Simulation summary

formula & symmetry & case & functional & result \\
\hline
Li4FeNbPo2O12 & P1 & 57Fe Mössbauer spectrum & r2SCAN & Fe isomer shift relative to α-Fe 0.38 mm/s; quadrupole splitting ΔE$_Q$ of Fe 0.40 mm/s; Fe-site V$_{zz}$ 2.36 ×10²¹ V/m²; (V$_{xx}$ − V$_{yy}$)/V$_{zz}$ at the Fe site 0.38; spin moment projected onto the Fe atomic sphere 3.65 Bohr magnetons \\
orthorhombic B$_{10}$FeY$_2$ & Pbam & 57Fe Mössbauer spectrum & r2SCAN & Fe isomer shift relative to α-Fe -0.10 mm/s; quadrupole splitting ΔE$_Q$ of Fe -0.16 mm/s; Fe-site V$_{zz}$ -0.85 ×10²¹ V/m²; (V$_{xx}$ − V$_{yy}$)/V$_{zz}$ at the Fe site 0.83 \\
cubic Ca$_4$Fe$_3$H$_{22}$Mg$_4$ & P$\bar{4}$3m & 57Fe Mössbauer spectrum & r2SCAN & Fe isomer shift relative to α-Fe -0.01 mm/s; quadrupole splitting ΔE$_Q$ of Fe 0.32 mm/s; Fe-site V$_{zz}$ 1.90 ×10²¹ V/m²; (V$_{xx}$ − V$_{yy}$)/V$_{zz}$ at the Fe site 0.00 \\
FeCu2Al7 & P4/mnc & 57Fe Mössbauer spectrum & r2SCAN & Fe isomer shift relative to α-Fe 0.07 mm/s; quadrupole splitting ΔE$_Q$ of Fe 0.10 mm/s; Fe-site V$_{zz}$ 0.60 ×10²¹ V/m²; (V$_{xx}$ − V$_{yy}$)/V$_{zz}$ at the Fe site 0.00 \\